Formula, Symmetry, Method, Electron effective mass [m_0]
Cu2ZrSe2S, "C2/m, monoclinic", r2SCAN meta-GGA, 0.88
Ba3Lu2O5Se, "P4/mmm, tetragonal", r2SCAN meta-GGA, 0.54
KDySe2, "R-3m, rhombohedral", r2SCAN+rVV10, 0.51
Fr2Np2O7, "C2/m, monoclinic", r2SCAN meta-GGA, 3.80
C6H9O9P3, P-1, r2SCAN+rVV10, 3.00
Ca3In2Sb4, Pnnm, r2SCAN+rVV10, 0.30
Mg2GaPN4, "Pmn21, orthorhombic", r2SCAN meta-GGA, 0.33
KAuH2F8, "C2/m, monoclinic", r2SCAN meta-GGA, 9.10